| formula | space group | system | method | conduction band minimum below the vacuum level [eV] |
|---|---|---|---|---|
| orthorhombic CsAgSe4 | P212121 | (100) face, d_slab = 8.6 Å | hybrid DFT (HSE06) | 3.79 |
| hexagonal BaTlSb | P63mc | (10-10) face, d_slab = 8.4 Å | hybrid DFT (HSE06) | 2.69 |
| tetragonal BeCN2 | I-4m2 | (100) face, d_slab = 8.9 Å | r2SCAN+rVV10 | 1.92 |
| KNa2VO4 | - | (100)-oriented slab, thickness ≈ 14 Å, indices referred to the ordered cell | DFT (r2SCAN) | 2.58 |
| orthorhombic Mg2C3 | Pnnm | (001) face, d_slab = 5.6 Å | HISS | 2.30 |
| Tl5F3Br2 | C2/m | (010) surface, 8.6 Å film | DFT (PBEsol) | 2.60 |
| KRhF6 | R-3 | (11-20) surface, 11.2 Å film | DFT (r2SCAN) | 7.98 |
| monoclinic In2Ga3P4As | Cm | (010) face, d_slab = 4.0 Å | HISS+SOC | 3.41 |